* Pt$_{7}$Au (No. 225): PET-OMat-S (machine-learned potential) cell volume per atom 15.8 Å³ per atom
* Li2LuAlO4 (I-42m): r²SCAN cell volume per atom 10.0 Å³ per atom
* ordered Ti$_{0.75}$Hf$_{0.25}$ (No. 194): GGA-PBEsol cell volume per atom 18.0 Å³ per atom
* TaPtTl (F-43m): GGA-PBEsol cell volume per atom 20.3 Å³ per atom